When Ba4PI4F in I222 is calculated with HSE06 hybrid DFT, the calculated band gap is 1.84 eV.
When Li3Fe3SbO8 in C2/m is calculated with r2SCAN+U, the net moment is 0.00 μB per atom.
We ran r2SCAN meta-GGA on CaPb2TeO6 in P21/c and found that its energy of formation is -1.72 eV per atom.
When the Mg-Zr-Ir-Ga compound MgZrIrGa in F-43m is calculated with r2SCAN meta-GGA, the density is 9.55 g/cm³ and the cohesive energy is 4.98 eV/atom.
When Fe3Ti5O12 in P1 is calculated with r2SCAN+U, the density is 4.67 g/cm³ and the energy above competing phases is 54 meV/atom.
We ran r2SCAN meta-GGA on cubic perovskite cesium calcium chloride and found that its shear modulus is 16 GPa and its Young's modulus is 40 GPa.
We ran DFT (PBE) on HfCuSi2 (hafnium copper silicide) in P4/nmm and found that its energy of formation is -0.47 eV per atom.
We ran r2SCAN meta-GGA on half-Heusler GdNiSb and found that its density is 8.66 g/cm³ and its cohesive energy is 4.69 eV/atom.